Compound	System	Theory	Remark	Result
third transition state in the aqueous cleavage of the Ge-Ge bond of GeF3-GeH3 (a cluster model of germanium) by water	3 further explicit waters, in pure water, associative path; at this point: Ge-Ge breaks and 2 H transfers	ωB97M-V/SMD//B3LYP-D4	-	Ge-Ge WBO (bond to leaving group) 0.09; intrinsic atomic orbital partial charge on the central germanium atom 1.86 e; partial charge on the leaving germanium from intrinsic atomic orbital analysis -0.31 e
third transition state in the aqueous oxidation of the Ge-Ge bond of GeH(GeH3)(OH)-GeH3 (a cluster model of germanium) by peracetic acid	3 further explicit waters, etchant at 1 mol/L, multistep oxidation; at this point: Ge-O forms, Ge-Ge breaks and O-O breaks	ωB97M-V/SMD//B3LYP-D4	probably too high, as this functional overestimates saddles with a long O-O bond	Ge-Ge WBO (bond to leaving group) 0.67; intrinsic atomic orbital partial charge on the central germanium atom 0.66 e; partial charge on the leaving germanium from intrinsic atomic orbital analysis 0.34 e
the second transition state in the aqueous cleavage of the Ge-Ge bond of Ge(GeH3)F2-GeH3 (a cluster model of germanium) by HF2⁻	3 further explicit waters, etchant at 1 mol/L, associative path; at this point: Ge-F forms, Ge-Ge breaks and H transfer	ωB97M-V/SMD//B3LYP-D4	the vibrations don't confirm a saddle	Ge-Ge WBO (bond to leaving group) 0.06; intrinsic atomic orbital partial charge on the central germanium atom 1.44 e; partial charge on the leaving germanium from intrinsic atomic orbital analysis -0.38 e; Wiberg bond index (WBI) for the incipient Ge–F bond 0.08
transition state in the aqueous oxidation of the Ge-Ge bond of GeH2(GeH3)-GeH3 (a cluster model of germanium) by Cl2	3 further explicit waters, etchant at 1 mol/L, one-step oxidation; at this point: 2 Ge-Cl bonds form, Ge-Ge breaks and Cl-Cl breaks	ωB97M-V/SMD//B3LYP-D4	-	Ge-Ge WBO (bond to leaving group) 0.68; intrinsic atomic orbital partial charge on the central germanium atom 0.17 e; partial charge on the leaving germanium from intrinsic atomic orbital analysis 0.39 e; Wiberg bond index (WBI) for the incipient Ge–Cl bond 0.28
intermediate in the aqueous oxidation of the Ge-Ge bond of GeH(GeH3)F-GeH3 (a cluster model of germanium) by peracetic acid	3 further explicit waters, etchant at 1 mol/L, multistep oxidation; at this point: adduct	ωB97M-V/SMD//B3LYP-D4	-	Ge-Ge WBO (bond to leaving group) 0.95; intrinsic atomic orbital partial charge on the central germanium atom 0.61 e; partial charge on the leaving germanium from intrinsic atomic orbital analysis 0.25 e; Wiberg bond order (WBO) of the new germanium–oxygen bond 0.31
first transition state in the aqueous cleavage of the Ge-Ge bond of GeH2(OH)-GeH3 (a cluster model of germanium) by HF	3 further explicit waters, etchant at 1 mol/L, associative path; at this point: Ge-F forms and 4 H transfers	ωB97M-V/SMD//B3LYP-D4	-	Ge-Ge WBO (bond to leaving group) 0.96; intrinsic atomic orbital partial charge on the central germanium atom 0.70 e; partial charge on the leaving germanium from intrinsic atomic orbital analysis 0.24 e; Wiberg bond index (WBI) for the incipient Ge–F bond 0.26
second intermediate in the aqueous cleavage of the Ge-Ge bond of Ge(GeH3)F2-GeH3 (a cluster model of germanium) by F⁻	3 further explicit waters, etchant at 1 mol/L, associative path; at this point: adduct	ωB97M-V/SMD//B3LYP-D4	-	Ge-Ge WBO (bond to leaving group) 0.85; intrinsic atomic orbital partial charge on the central germanium atom 1.12 e; partial charge on the leaving germanium from intrinsic atomic orbital analysis 0.17 e; Wiberg bond order (WBO) of the new germanium–oxygen bond 0.24
the transition state in the aqueous oxidation of the Ge-Ge bond of Ge(SiH3)2(OH)-GeH3 (a cluster model of SiGe) by HO2⁻	3 further explicit waters, etchant at 1 mol/L, one-step oxidation; at this point: 2 Ge-O bonds form, Ge-Ge breaks, O-O breaks and H transfer	ωB97M-V/SMD//B3LYP-D4	-	Ge-Ge WBO (bond to leaving group) 0.60; intrinsic atomic orbital partial charge on the central germanium atom 0.58 e; partial charge on the leaving germanium from intrinsic atomic orbital analysis 0.13 e; Wiberg bond index (WBI) for the incipient Ge–O bond 0.57